Computed values

RPBE on rescaled r2SCAN geometries predicts that decohesion at a (111) layer of tungsten atoms substituting for iridium in Ir (iridium) (space group Fm-3m) (W coverage 3.91 atoms nm⁻² or 1 per 4 primitive 1×1 cells, no net cell charge, cleavage through a 2.22 Å interlayer gap) (remark: the same calculation in r2SCAN missed its lab check) has a change in the relaxed work of separation per W atom (its segregation energy from the crystal to the new surface, negative if it embrittles) of 0.49 eV and a relative change in the relaxed work of separation (from the pure crystal's) of 7.2 %.